Calculated properties

1. Si-Si oxidation in Si(SiH3)3-SiH3 (Si cluster model) by aqueous H2O2 + NH3, 3 further explicit waters, etchant at 1 mol/L, its parts already together, multistep oxidation: LC-ωPBE-D3(BJ)/SMD//B3LYP-D4 (remark: this method missed its lab check; the vibrations don't confirm a saddle) Gibbs energy of the first transition state relative to the separated reactants (Si-O forms, 25 °C) 64.7 kJ/mol
2. the aqueous cleavage of the Si-O bond of SiH2(GeH3)-OH (a cluster model of SiGe) by F⁻, 3 further explicit waters, etchant at 1 mol/L, associative path: PBE0-D3(BJ)/SMD//B3LYP-D4 (remark: this method missed its lab check; no saddle was found, so a constrained structure stands in for it) Gibbs energy of the first transition state relative to the separated reactants (Si-F forms, 25 °C) 49.4 kJ/mol, Gibbs energy of the second transition state relative to the separated reactants (Si-O breaks and H transfer, 25 °C) 82.0 kJ/mol
3. the aqueous cleavage of the Si-O bond of SiF3-OSiF3 (a cluster model of SiO2) by HF2⁻, 3 further explicit waters, etchant at 1 mol/L, associative path: ωB97M-V/SMD//B3LYP-D4 (remark: this method missed its lab check; no saddle was found, so a constrained structure stands in for it) Gibbs energy of the first transition state relative to the separated reactants (Si-F forms, 25 °C) 21.1 kJ/mol
4. Si–O bond rupture on acid hydrolysis of Si(OH)2F-OH with H3O⁺ in aqueous medium, 3 further explicit waters, etchant at 1 mol/L, associative path: PBE0-D3(BJ)/SMD//B3LYP-D4 (remark: this method missed its lab check; in ωB97M-V/SMD it lies below a neighboring minimum, so is no barrier from that side; probably too high, as the hydronium must stay beside the bond) Gibbs energy of the first transition state relative to the separated reactants (Si-O forms, 25 °C) 62.1 kJ/mol, Gibbs energy of the second transition state relative to the separated reactants (H transfer, 25 °C) 58.2 kJ/mol, Gibbs energy of the third transition state relative to the separated reactants (H transfer, 25 °C) 59.4 kJ/mol
5. the aqueous cleavage of the Si-Ge bond of Si(GeH3)(OH)F-GeH3 (a cluster model of SiGe) by F⁻, 3 further explicit waters, etchant at 1 mol/L, associative path: PBE0-D3(BJ)/SMD//B3LYP-D4 (remark: this method missed its lab check; in ωB97M-V/SMD it lies below a neighboring minimum, so is no barrier from that side) Gibbs energy of the first transition state relative to the separated reactants (Si-F forms, 25 °C) 24.6 kJ/mol
6. breaking of the Si-O bond in a cluster model of SiO2, Si(OH)3-OSiH3, on reaction with H3PO4 in the aqueous phase, 2 further explicit waters, etchant at 1 mol/L, associative path: ωB97M-V/C-PCM//B3LYP-D4 (remark: this method missed its lab check; a structure keeps a stray imaginary mode) Gibbs energy of the first transition state relative to the separated reactants (Si-O forms, 25 °C) 33.6 kJ/mol, Gibbs energy of the second intermediate relative to the separated reactants (adduct, 25 °C) 57.2 kJ/mol
7. aqueous oxidation of the Si-Si bond of SiF3-SiH2CH3 (a cluster model of carbon-doped silicon) by H2O2, 3 further explicit waters, etchant at 1 mol/L, multistep oxidation: PBE0-D3(BJ)/SMD//B3LYP-D4 (remark: this method missed its lab check; in ωB97M-V/SMD it lies below a neighboring minimum, so is no barrier from that side) Gibbs energy of the first transition state relative to the separated reactants (Si-O forms and H transfer, 25 °C) 35.1 kJ/mol
8. the aqueous cleavage of the Ge-O bond of Ge(OH)3-OSiH3 (a cluster model of SiGe's oxide) by acid hydrolysis with H3O⁺, 2 further explicit waters, etchant at 1 mol/L, associative path: ωB97M-V/SMD//B3LYP-D4 (remark: this method missed its lab check; in ωB97M-V/SMD it lies below a neighboring minimum, so is no barrier from that side; probably too high, as the hydronium must stay beside the bond) Gibbs energy of the first transition state relative to the separated reactants (Ge-O forms and H transfer, 25 °C) 35.0 kJ/mol
9. the aqueous oxidation of the Si-Si bond of SiH(OH)-SiH2 in the ring SiH(OH)(SiH2)5 (a cluster model of amorphous silicon) by peracetic acid, 3 further explicit waters, etchant at 1 mol/L, multistep oxidation: r²SCAN-D4/SMD//B3LYP-D4 (remark: this method missed its lab check; in ωB97M-V/SMD it lies below a neighboring minimum, so is no barrier from that side) Gibbs energy of the first transition state relative to the separated reactants (Si-O forms and 2 H transfers, 25 °C) 51.6 kJ/mol
10. aqueous cleavage of the Si-O bond of SiH2(SiH3)-OH (a cluster model of silicon) by water (helped by H3PO4), 3 further explicit waters, etchant at 1 mol/L, associative path: LC-ωPBE-D3(BJ)/SMD//B3LYP-D4 (remark: this method missed its lab check; in ωB97M-V/SMD it lies below a neighboring minimum, so is no barrier from that side) Gibbs energy of the first transition state relative to the separated reactants (Si-O forms and H transfer, 25 °C) 51.0 kJ/mol
11. aqueous hydrolysis of the Si–O bond in the Hf silicate model cluster Si(OH)3-OHf(OH)3 with the assistance of H3PO4, 3 further explicit waters, etchant at 1 mol/L, associative path: LC-ωPBE-D3(BJ)/SMD//B3LYP-D4 (remark: this method missed its lab check; in ωB97M-V/SMD it lies below a neighboring minimum, so is no barrier from that side; includes the metal's uptake of water; the metal may hold too few waters; forms with a further bridge, which can be much lower, were left out) Gibbs energy of the first transition state relative to the separated reactants (Si-O forms and 2 H transfers, 25 °C) -6.0 kJ/mol, Gibbs energy of the second transition state relative to the separated reactants (Si-O breaks, 25 °C) -1.2 kJ/mol
12. aqueous etch step in which water breaks the Ge-O bond of Ge(OH)F2-OSiH3 (cluster model for SiGe oxide), 3 further explicit waters, in pure water, associative path: PBE0-D3(BJ)/SMD//B3LYP-D4 (remark: this method missed its lab check; no saddle was found, so a constrained structure stands in for it; in ωB97M-V/SMD it lies below a neighboring minimum, so is no barrier from that side) Gibbs energy of the first transition state relative to the separated reactants (Ge-O forms, 25 °C) 15.1 kJ/mol